First-principles data

crystal  case  theory  remark  result
an isolated pair of neutral H and Cl atoms  lowest electronic state found, positive if the Cl end is positive  scalar-relativistic r²SCAN  -  dipole moment μ at an interatomic distance of 0.6 Å -0.57 D; dipole moment μ at an interatomic distance of 0.7 Å -0.63 D; dipole moment μ at an interatomic distance of 0.8 Å -0.69 D; dipole moment μ at an interatomic distance of 0.9 Å -0.76 D; dipole moment μ at an interatomic distance of 1 Å -0.84 D; dipole moment μ at an interatomic distance of 1.1 Å -0.93 D
gaseous B(SMe)3  name: tris(methanethiolato)borane  ωB97M-V//ωB97X-D3(BJ)  not checked against measurements; the ion is at best metastable  adiabatic electron affinity (EA_a) -0.37 eV; E(neutral) − E(anion) at the anion's equilibrium geometry 0.76 eV
monoclinic Ga2O3  Li incorporated on the Ga sublattice, Wyckoff position 4i, 4-fold coordinated by O, average bond length 1.85 Å  HSE06  this charge state isn't settled  shortest Li–O bond length, q = 0 1.85 Å; displacement of Li from the lattice site in charge state 0 0.18 Å; shortest Li–O bond length, q = -1 1.85 Å; displacement of Li from the lattice site in charge state -1 0.18 Å; shortest Li–O bond length, q = -2 1.87 Å; displacement of Li from the lattice site in charge state -2 0.01 Å
Se-substitutional Cl in freestanding ML 1T-ZrSe2  -  dielectric-dependent range-separated hybrid r²SCAN  a shallow level, mostly set by the cell's size; depends on the cell's size; such values missed their lab check  (1+/0) CTL above the VBM 1.30 eV; (1+/0) CTL below the CBM 0.52 eV; Fermi-level position of the +1/0 charge-state transition, with the vacuum level as zero -5.19 eV